Computed values

Task: estimate the HSE06 result for AlBN2 (Cm, no. 8) (at 1.5 GPa).
Answer: calculated energy gap 4.25 eV

Task: estimate the HSE06 result for TaIr2Cu (P4/mmm, no. 123) (on the lattice of TaCo2Cu).
Answer: calculated energy gap 0.00 eV

Q: What does r²SCAN give for SnPb4SeTe4 (C2/m, no. 12) (+2% uniaxial strain along [001], other dimensions held)?
A: The calculated energy gap is 0.62 eV.

Q: What does B1WC give for In2AlP2As (P3m1)?
A: The calculated energy gap is 1.80 eV.

Q: What does HSE06 give for Mn4STe3 (R3m, no. 160) (remark: not the ground state)?
A: The calculated energy gap is 1.17 eV.

Task: estimate the HSE06 result for Hf2RuN (Immm, no. 71).
Answer: calculated energy gap 0.00 eV

Task: estimate the r²SCAN result for Ge3Se (Cmcm).
Answer: calculated energy gap 0.00 eV

Q: What does HSE06 give for MoIrAl (Imma, no. 74)?
A: The calculated energy gap is 0.00 eV.

Q: What does GW (G0W0 from r2SCAN) give for Ag2HgCl2Br2 (C2) (+2.25% shear strain between [001] and [010])?
A: The calculated energy gap is 2.95 eV.

Q: What does HISS give for Mg3Cu3In (R-3m)?
A: The calculated energy gap is 0.00 eV.

Q: What does LDA give for Be4SeS3 (Amm2)?
A: The calculated energy gap is 4.27 eV.

Task: estimate the HSE06 result for CaCrMnP2 (I-4m2, no. 119) (+3% biaxial strain in the (100) plane, other dimensions held).
Answer: calculated energy gap 0.00 eV

Q: What does HSE06 give for BaLaF5 (C2/c)?
A: The calculated energy gap is 9.25 eV.

Q: What does r²SCAN give for TaNbN2 (P-6, no. 174)?
A: The calculated energy gap is 0.00 eV.

Q: What does LDA give for Ba2Zn4Al2SiGe (Amm2, no. 38) (-1.5% uniaxial strain along [001])?
A: The calculated energy gap is 0.00 eV.

Q: What does r²SCAN give for MgZnO2 (P-4m2, no. 115) (at 3 GPa)?
A: The calculated energy gap is 2.58 eV.
Measurements on Mg0.5Zn0.5O (alloy) find a band gap of 4.5 eV (film).